| formula | space group | case | method | remark | result |
|---|---|---|---|---|---|
| cyclo-CH(CH₂CH₃)CH₂CH₂CH₂CH₂ adsorbed on the Al/Ru-terminated RuAl(110) surface | - | - | optB88-vdW//rev-vdW-DF2 | the same calculation in rev-vdW-DF2 missed its lab check on binding energies | adsorption free energy in the harmonic approximation at 200 °C and 10 Pa 0.17 eV; adsorption free energy in the harmonic approximation at 300 °C and 10 Pa 0.45 eV; adsorption free energy in the harmonic approximation at 400 °C and 10 Pa 0.71 eV |
| reaction Ti(N(CH3)2)Cl* → TiCl* + N(CH3)2* on N/Ti-terminated TiN(100) | - | - | optB88-vdW//rev-vdW-DF2 | this method puts whole depositions too far uphill | reaction energy E_rxn, non-interacting separate adsorbates 1.70 eV |
| Ag adatom on Ir(100) | - | - | RPBE | the same calculation in r2SCAN+rVV10 missed its lab check on barriers | lowest hopping diffusion barrier 0.377 eV |
| perovskite SrZrO3 with 1 Sc for Zr and 1 Ta for Zr in 8 formula units | - | lowest arrangement found, stress-free, space group P-1, pseudocubic axes a ≤ b ≤ c | PBEsol on r²SCAN+rVV10 geometries | not checked against measurements | site-averaged aa component of the Ta Born effective charge tensor 6.76 e; average Born dynamical charge of Ta along b 7.05 e; mean Born effective charge Z*_cc of Ta 7.19 e; site-averaged aa component of the Sc Born effective charge tensor 4.51 e; average Born dynamical charge of Sc along b 4.61 e; mean Born effective charge Z*_cc of Sc 4.67 e |
| amorphous Ga₂O₃ (a-Ga₂O₃) | - | O atom (bonded to 4 Ga; to 3 Ga without the defect; 3.82 Å from the defect) at an O vacancy (charge +2; the missing O was bonded to 3 Ga; nearest metals Ga at 1.7 Å, Ga at 2.1 Å, Ga at 2.8 Å, Ga at 3.1 Å and Ga at 3.6 Å) | DFT-r2SCAN | such values missed their lab check; a learned potential made the glass; includes a lasting rearrangement of the glass | electric quadrupole coupling constant C_Q of the O-17 nucleus 3.50 MHz; EFG asymmetry parameter η 0.75 |
| I-modified Cu(111) (6.1 I nm⁻² added to the bare surface) | - | recoil ejection of CuI from the surface, kick along the outward normal to the group CuI as a whole with ligands that it shared with its neighbours, which has 9 Cu-Cu and 2 I-Cu bonds to the surface and whose Cu lies 2.22 Å below the highest atom, 0.66 nm² cell at 0 K | r²SCAN molecular dynamics | this method missed its lab check on differences between elements' cohesive energies; it passes close to another atom; the threshold for a recoil of one of its atoms alone could be quite different | minimum recoil energy for ejection 5.85 eV; E_th(recoil)/E_removal(frozen atoms) 1.26 |
| bare β-Si3N4(0001) | - | Cl atom (bonded to Si, and to Si of the surface; Cl-Si 2.34 Å, Cl-surface Si 2.24 Å) of intact adsorbed SiHCl3, coverage 0.67 per nm² | r²SCAN on r²SCAN+rVV10 geometries | the surface is metastable, as it has a lower form; at best metastable, as a reacted form is lower | net Bader charge of the chlorine atom in the ground state -0.73 e; Bader charge of Cl with the core hole (hole charge included) -0.04 e; screening electrons gained by the adsorbate with the core hole (Bader count, which overstates charge transfer) 0.25 |
| Al adatom on Zn(0001) | - | - | transition-state theory on r²SCAN+rVV10 | this method missed its lab check on barriers; only a scale, as the barrier is under 3 kT | surface-diffusion hop rate per path, lowest-barrier direction, 25 °C 6.8e+11 s⁻¹; surface-diffusion hop rate per path, lowest-barrier direction, 100 °C 8.9e+11 s⁻¹; surface-diffusion hop rate per path, lowest-barrier direction, 250 °C 1.2e+12 s⁻¹; surface-diffusion hop rate per path, lowest-barrier direction, 400 °C 1.4e+12 s⁻¹ |
| alpha-Al₂O₃ | - | calcium substitutional on aluminum (Ca(Al)), charge +1, spin 1, about C1 symmetry, nucleus: Al with 6 O at 1.80 to 2.05 Å, 2.0 Å from the atom with the most spin, mean of 2 alike | r²SCAN on HSE06 geometries | the isotropic part lacks core polarization | a_iso(²⁷Al) -6.53 MHz; ²⁷Al anisotropic hyperfine constant b (A∥ = a + 2b) -0.30 MHz |
| Ir cluster with 3 atoms on Al(111) | - | most stable structure found, including reactions with the surface | RPBE | the same calculation in r2SCAN+rVV10 missed its lab check; it reacts with the surface, and a lower structure may well be missing | binding energy per atom relative to isolated adatoms (positive = bound) 0.33 eV |
| zinc-blende GaAs | F4̄3m | complex formed by arsenic on the gallium site and gallium on the arsenic site (As(Ga)–Ga(As)), charge +1, spin 1/2, about Cs symmetry, nucleus: As with 4 Ga at 2.45 to 2.46 Å, 8.0 Å from the atom with the most spin, mean of 2 alike | DD-PBE0 on HSE06 geometries | probably depends on the cell's size; sensitive to the k-mesh; the isotropic part lacks core polarization | ⁷⁵As isotropic hyperfine coupling constant a_iso 5.94 MHz; axial component T of the As-75 hyperfine tensor (A∥ = a_iso + 2T) 9.55 MHz |
| abstraction Zn(CH₃)₂(g) + NH₂(g) → Zn(CH₂)(CH₃)(g) + NH₃(g) | - | - | CCSD(T)//ωB97X-D3(BJ) | the same calculation in ωB97M-V missed its lab check on activation energies; its basis overbinds saddles with such heavy atoms, so the barrier is probably too low | 298 K activation enthalpy for the doublet channel measured from the separated-reactant asymptote 32.2 kJ mol⁻¹ |
| zircon-type HfSiO₄ | - | complex formed by a phosphorus substitutional on silicon and an yttrium substitutional on hafnium (P(Si)–Y(Hf)), charge +1, spin 1/2, about Cs symmetry, nucleus: Si with 4 O at 1.59 to 1.69 Å, 1.69 Å from the atom with the most spin | r²SCAN on HSE06 geometries | the isotropic part lacks core polarization | isotropic hyperfine interaction with the ²⁹Si nucleus 22.1 MHz; axial spin-dipolar term b of the ²⁹Si A-tensor (A∥ = a_iso + 2b) 0.58 MHz |
| gaseous TiF2(NH2) | - | name: amidodifluorotitanium | binary-encounter-Bethe (BEB) theory on Hartree-Fock orbitals with an ωB97M-V threshold | not checked against measurements | electron-impact ionisation rate coefficient for Maxwellian electrons at kT = 2 eV 1.3e-16 m³/s; electron-impact ionisation rate coefficient for Maxwellian electrons at kT = 3 eV 9.8e-16 m³/s; electron-impact ionisation rate coefficient for Maxwellian electrons at kT = 5 eV 6.7e-15 m³/s |
| the reaction Rh(acac)(cod)* → Rh(acac)* + cod* on Rh(111) precovered with 0.6 acac per nm² | - | 1.57 nm² cell, acac: acetylacetonate, cod: 1,5-cyclooctadiene | harmonic transition-state theory on RPBE//rev-vdW-DF2 | DFT didn't follow the whole path; may be too fast, as any rise to the separated fragments isn't counted | log10 of the reactive sticking coefficient at 300 °C, neglecting site blocking by the layer -26.5 |
| h-BN | P6₃/mmc | complex formed by a beryllium substitutional on boron and a carbon substitutional on boron (Be(B)–C(B)), at the measured lattice, charge -1, spin 1/2, about Cs symmetry, nucleus: N with 1 C at 1.40 Å and 2 B at 1.44 to 1.46 Å, 1.4 Å from the atom with the most spin | r²SCAN on HSE06 geometries | in a test radical the isotropic part was over 25% off the all-electron value | ¹⁴N Fermi contact hyperfine constant -5.66 MHz; nitrogen-14 anisotropic hyperfine parameter (A∥ − a)/2 0.56 MHz |
| reactant complex of the gas-phase protolysis Sc(acac)3 + CH3OH → Sc(CH3O)(acac)2 + Hacac | - | singlet; Hacac: acetylacetone (enol), acac: acetylacetonate | PW6B95-D3(BJ)//ωB97X-D3(BJ) | not checked against measurements | H − H(separated reactants) at 298 K -35.1 kJ mol⁻¹ |
| reaction Ta((CH3)3CN)(N(CH3)2)* → Ta(N(CH3)2)* + (CH3)3CN* on Al-terminated Al3Ta(110) precovered with 17.2 Al per nm² | - | in-plane cell area 1.4 nm² | RPBE//rev-vdW-DF2 | the surface itself rearranges; the barrier may be too high, as the path starts above the reactants' lowest state; the saddle has no imaginary mode on a rigid slab; a lower path, on which other bonds change too, may exist | energy barrier for the surface reaction from the adsorbed initial state 0.75 eV |
| scandium-doped InSb (F-43m) with a dopant concentration of 4.5×10²⁰ atoms/cm³ (3.12% of the indium replaced) | - | ordered neutral dopants, r2SCAN+rVV10 lattice parameters of the pristine host, spin-orbit coupling neglected | DFT-r2SCAN | the same calculation in HSE06 missed its lab check | calculated doping-induced band gap change between the host-like band edges 0.166 eV |
| reaction Ta((CH3)3CN)(HN(CH3)2)(NH2)* → Ta((CH3)3CN)(NH2)* + HN(CH3)2* on N-terminated ε-TaN(10-11) | - | - | r²SCAN+rVV10//rev-vdW-DF2 | the same calculation in rev-vdW-DF2 missed its lab check; the saddle is mainly another motion than the bond's breaking | energy barrier for the surface reaction from the adsorbed initial state 1.48 eV |
| clean p(2×2)-reconstructed Si(100) surface with asymmetric dimers | - | gain peak (mostly the antisymmetric N-C stretch of CH3 bonded to N; the higher in wavenumber of 2 such) in the infrared difference spectrum (after less before, reacting groups only, field normal to the surface, 20 cm-1 line width) of the step HfCp(NMe2)3 → Hf(C5H5)(NMe2)2* + NMe2*, in-plane cell area of 1.2 nm² | r²SCAN+rVV10 | the product may have lower forms | harmonic wavenumber 1180 1/cm |
| w-AlN | - | complex formed by a carbon substitutional on nitrogen and a scandium substitutional on aluminum (C(N)–Sc(Al)), charge 0, spin 1/2, about C3v symmetry, nucleus: Sc with 3 N at 2.04 to 2.05 Å and 1 C at 2.12 Å, part of the defect, 2.12 Å from the atom with the most spin | PBEsol on HSE06 geometries | transition-metal guests' couplings missed their lab check | isotropic ⁴⁵Sc hyperfine coupling constant A_iso 248 MHz; anisotropic hyperfine constant b of ⁴⁵Sc (A∥ = a + 2b) 31.3 MHz |
| amorphous In-Zn oxide (In:Zn = 1:5) | - | Zn atom (bonded to 4 O; 3.19 Å from the defect) at an O vacancy holding one H (charge +1; as H on metal; the missing O was bonded to 1 In and 3 Zn; nearest metals Zn at 2.0 Å, Zn at 2.2 Å, In at 2.6 Å, Zn at 2.7 Å and Zn at 3.2 Å) | DFT-r2SCAN | not checked against measurements; a learned potential made the glass; without the cell's charged background, about 0.2 eV higher per unit of positive charge; with the core hole its sign may differ | initial-state Zn 1s core-level binding energy shift relative to the Zn average in the defect-free film 0.11 eV; initial-state ΔBE(Zn 1s) vs. the same atom without the defect 0.07 eV |
| deposition of Pt(s) from PtF₆(g) and 3/2 CH₃OH(g), releasing 3/2 CO(g) and 6 HF(g) | - | - | ωB97M-V with measured sublimation enthalpies | this method missed its lab check | enthalpy of reaction at 298 K -9.72 eV |
| BH₂ on Mo(110) with 6.2 preadsorbed I atoms per nm² | - | in-plane cell area 1.12 nm² | RPBE//rev-vdW-DF2 | the same calculation in rev-vdW-DF2 missed its lab check on clean surfaces | formation energy ΔE_f with respect to gaseous BH₃ and H₂ -1.17 eV; ΔE_ads relative to the clean surface (positive = weaker adsorption) 0.88 eV |
| monoclinic HfO2 | P21/c | S on O's site next to Si on Hf's site, charge -1, spin 1/2, on the O site with 4 Hf at a mean 2.20 Å, about C1 symmetry, nucleus: Si with 3 O at 1.66 to 1.70 Å and 1 S at 2.26 Å, part of the defect and with the most spin | PBEsol on HSE06 geometries | this charge is never the stable one; the isotropic part lacks core polarization | isotropic hyperfine interaction with the ²⁹Si nucleus -1057 MHz; axial spin-dipolar term b of the ²⁹Si A-tensor (A∥ = a_iso + 2b) -30.1 MHz |
| tetragonal CuAl₂ | I4/mcm | tungsten atoms randomly occupying aluminum lattice sites, Al-site fraction 18%, overall site fraction 11.9/100 | DFT-PBEsol | a cell changed shape, which a film might not allow | crystal density 6.77 g cm⁻³; volumetric strain with respect to the ideal crystal with an equal number of sites (error bar of at least 0.5 percentage points) -2.0 % |
| ceria (CeO2) | Fm-3m | Mn on Ce's site | DFT-HSE06 | - | Mn–O nearest-neighbour bond length for charge -1 1.89 Å; Mn dopant offset from the lattice site at q = -1 0.92 Å; Mn–O nearest-neighbour bond length for charge -3 2.32 Å; Mn dopant offset from the lattice site at q = -3 0.12 Å |
| clean m-ZrO₂(1̄11) | - | O atom (bonded to H and O, and to Zr of the surface; donating an H bond to O) of intact adsorbed H2O2, adsorbate coverage of 0.75 per nm² | r²SCAN on r²SCAN+rVV10 geometries | at best metastable, as a reacted form is lower; less sure, as electrons probably drifted into a level that the hole pulls down | Bader charge of O with the core hole (hole charge included) -0.44 e; screening electrons gained by the adsorbate with the core hole (Bader count, which overstates charge transfer) 0.30 |
| cubic AlAs | - | vacancy-assisted diffusion of substitutional hafnium on aluminum sites, path: the lowest for long-range travel, charge -2 | DFT-HSE06 | not checked against measurements | diffusion barrier 1.88 eV; volume of migration, defined as +∂E_m/∂p 3.8 Å3; strain derivative of the migration barrier for biaxial strain in the (001) plane (tensile positive), minimum over orientations -56 meV/%; dE_m/dε for in-plane biaxial strain, (001) plane (ε > 0 in tension, max. over orientations) 57 meV/%; minimum strain derivative of the migration barrier over orientations, uniaxial stress along [110] (tensile strain positive) -37 meV/%; largest (most positive) strain coefficient of the migration energy among orientations, under uniaxial tension along [110] 62 meV/% |
| VSi2 | P6222 | free-standing 2.32 nm thick (0001) film, 11 atomic layers | DFT-r2SCAN | not checked against measurements; magnetic here, unlike the bulk, perhaps spuriously | energy per atom relative to the bulk crystal at 0 K 0.140 eV per atom; excess energy per unit nominal surface area at 0 K 2.08 J/m² |
| α-quartz SiO₂ | P3₂21 | iridium substitutional on silicon (Ir(Si)), charge -1, spin 1, about C2 symmetry, nucleus: O with 1 Si at 1.60 Å and 1 Ir at 1.95 Å, 1.95 Å from the atom with the most spin, mean of 2 alike | PBEsol on HSE06 geometries | - | ¹⁷O isotropic hyperfine coupling constant -3.57 MHz; anisotropic part b of the ¹⁷O hyperfine interaction (A∥ = a_iso + 2b) -11.2 MHz; eQV_zz/h at the ¹⁷O nucleus -4.84 MHz; integrated spin magnetization in the atom's Voronoi volume 0.138 electrons |